orthorhombic Ga3Al3P2As4 (No. 25), Si atom occupying an As lattice site (next to 1 Al and 3 Ga), 25% Si
functional: PBEsol
computed energy gap between occupied and unoccupied states: 0.000 eV

B3 ZnO, Co atom occupying a Zn lattice site, 1 in 16
functional: HSE06
computed energy gap between occupied and unoccupied states: 1.937 eV
net magnetic moment of the simulation cell (spin only): 3 μB
largest single-site spin moment (m_max): 2.659 μB